When an O atom (bonded to 2 Ga and 1 Zn; 2.73 Å from the defect) at an O vacancy (charge 0; the missing O was bonded to 2 Ga and 1 Zn; nearest metals Ga at 1.3 Å, Ga at 1.3 Å, Zn at 3.0 Å, Zn at 3.0 Å and Zn at 3.5 Å) in amorphous indium gallium zinc oxide with an atomic ratio of In:Ga:Zn = 1:3:6 is calculated with HSE06 on r2SCAN geometries (remark: such values missed their lab check; a learned potential made the glass; includes a lasting rearrangement of the glass), the quadrupole coupling C_Q of ¹⁷O is 5.83 MHz.
We ran RPBE//ωB97M-V on the gas-phase reaction SiH3Br → SiH2 + HBr (remark: the same calculation in ωB97M-V missed its lab check on main-group barriers; the saddle lies below the separated products) and found that its activation enthalpy at 298 K (one step) is 259.3 kJ/mol.
We ran ωB97M-V//ωB97X-D3(BJ) on gaseous CHCl=CHCl (name: (Z)-1,2-dichloroethylene) and found that its Cl 3p share of the extra electron's orbital in the much stretched anion is 44 %, its C 2p share of the extra electron's orbital in the much stretched anion is 41 %, its C 2s share of the extra electron's orbital in the much stretched anion is 8 % and its root-mean-square radius of the extra electron's orbital in the much stretched anion is 2.1 Å.
We ran PBEsol on Au on Rh's site at the 1/2⟨110⟩ 60° dislocation in Rh [Fm-3m] (Burgers vector 1/2⟨110⟩, line along ⟨110⟩, glide plane (111), one defect per 8.0 Å of line) and found that its distance from Au to its nearest atom (in the bulk) is 2.71 Å and its Löwdin charge of Au (in the bulk) is 0.51 e.
When a dangling bond on an N atom bonded to two Si, near the Si3N4–Si(001) interface (0.1 Å into the amorphous Si3N4 from interface 1, total charge 0, reaction: N-H → bare N + H in a nearby bond) is calculated with HSE06 + transition-state theory with a kT/h prefactor (remark: one path at one site in one model; not checked against measurements), the log10 of the zero-point-corrected forward rate per second (at 125 °C) is -16.4, the log10 of the zero-point-corrected forward rate per second (at 400 °C) is -4.2, the log10 of the zero-point-corrected reverse rate per second (at 125 °C) is 4.2 and the log10 of the zero-point-corrected reverse rate per second (at 400 °C) is 8.0.
When a Zn atom (bonded to 4 O; 2.62 Å from the defect) (the higher in shift of 2 such) at interstitial H (charge +1; as a hydroxyl; nearest metals Zn at 2.5 Å, Zn at 2.6 Å, Zn at 2.6 Å, Zn at 2.7 Å and Zn at 2.7 Å) in amorphous indium zinc oxide with an atomic In:Zn ratio of 1:1 is calculated with r2SCAN (remark: not checked against measurements; a learned potential made the glass; the structure isn't a minimum in HSE06; includes a lasting rearrangement of the glass; without the cell's charged background, about 0.2 eV higher per unit of positive charge; with the core hole its sign may differ), the initial-state Zn 1s binding-energy shift (relative to its element's mean in the defect-free film) is 0.42 eV and the initial-state Zn 1s binding-energy shift (relative to the same atom without the defect) is 0.23 eV.
We ran optB88-vdW//rev-vdW-DF2 on adsorbed AlH2F on Al/Ni-terminated NiAl(110) (remark: the same calculation in rev-vdW-DF2 missed its lab check) and found that its adsorption energy (negative if bound) is -1.93 eV and its formation energy (against Al(s), HF(g) and H2(g)) is -2.60 eV.
When a defect pair of a Cu interstitial and an Al-on-Si substitution in low quartz (SiO2) (charge +1, spin 1/2, about C1 symmetry, nucleus: Cu with 3 O at 1.86 to 1.99 Å, part of the defect and with the most spin) is calculated with DD-PBE0 on HSE06 geometries (remark: not checked against measurements), the quadrupole coupling eQVzz/h of ⁶³Cu is 86.5 MHz.